Calculated properties

compound  symmetry  case  method  remark  result  experiment
AlBiO3  #12  +2% biaxial strain parallel to (001), zero out-of-plane strain  SevenNet-0 (machine-learned potential)  -  E_strain 6.616 meV/atom; mean in-plane stress (negative in compression) 4.057 GPa  -
Rb3VO4  P-43m  -  vdW-DF  -  atomic volume 23.6 Å³ per atom  -
Zr3VO  #221  -  PBEsol+U  -  atomic volume 17.0 Å³ per atom  -
zincblende cadmium selenide  #216  -1% equibiaxial strain in (110)  mBJ  -  calculated band gap 1.87 eV  unstrained CdSe (sphalerite, F-43m): band gap 1.7 eV (300 K, direct)
A15 Mo3Pt  -  -  DFT (PBEsol)  doubtful  room-temperature resistivity 73.9 μΩ·cm  -
BaAu2TiTe4  #23  -  r2SCAN+SOC  -  calculated direct band gap 0.769 eV  -
ordered YScSe0.5S1.5  #6  -  MACE-MPA-0 (machine-learned potential)  -  transverse acoustic velocity v_T in polycrystalline form 3.391 km s⁻¹; elastic-constant Debye temperature T_D 407.9 K  -
AgRhCuSi  F-43m  -  r2SCAN-L  -  ΔE_f -0.01 eV per atom  -
CaAlSnH  #156  -  DFT-LDA  -  atomic volume 19.2 Å³ per atom  -
In2MnHgF6  #225  -  OFR2  -  magnetization M 0.30 μB/atom  -
Cd2Mn3SSe4  #160  cell parameters taken from Cd2Zn3SSe4  HSE06 hybrid DFT  -  maximum spin magnetic moment on a single atom 4.538 μ_B  -
ZrNbGeS6  #156  -  rVV10  -  C33 46.19 GPa; C44 11.58 GPa; Poisson's ratio (Voigt–Reuss–Hill average) 0.251  -
NaAlSnTeSe3  P1  -  r2SCAN meta-GGA  -  atomic volume 31.6 Å³ per atom  -
Ti5In  #189  +1% equibiaxial strain in (0001)  HSE06 hybrid DFT  -  calculated band gap 0.00 eV  -
B2 magnesia  -  -  evGW0@PBEsol  -  calculated band gap 5.04 eV  MgO (rock-salt, Fm-3m): band gap 7.8 eV (approximate)
LaYAuZn  #99  -  HSE06 hybrid DFT  without LO-TO splitting  highest phonon wavenumber at q = 0 (without LO–TO splitting) 141 cm^-1  -
Ga2PN  Cm  -  PET-OMAD-S (machine-learned potential)  -  B_0 111 GPa  -
PtInF6  C2/m  -  r2SCAN meta-GGA  -  calculated band gap 0.00 eV  -
MgZn4Se4Te  Cm  -  PET-OMAD-S (machine-learned potential)  -  minimum optical phonon frequency ω_min at the Γ point (imaginary modes negative) 48.62 cm^-1  -
MgZnAsI  R-3m  -  r2SCAN+rVV10  -  calculated direct band gap 1.464 eV  -
Ti2Pt3  C2/m  -  MACE-MPA-0 (machine-learned potential)  -  ΔE_f -0.91 eV per atom  -
Pb4MgSe2Te3  #160  -  HSE06 hybrid DFT  -  atomic volume 30.7 Å³ per atom  -
RbLi2InBrCl5  P1  -  r2SCAN meta-GGA  doubtful  hole effective mass m_h* harmonically averaged over directions 2.099 m₀  -
RhPd5  P4/mmm  -  PET-OMat-S (machine-learned potential)  -  minimum optical phonon frequency ω_min at the Γ point (imaginary modes negative) 66.39 cm^-1  -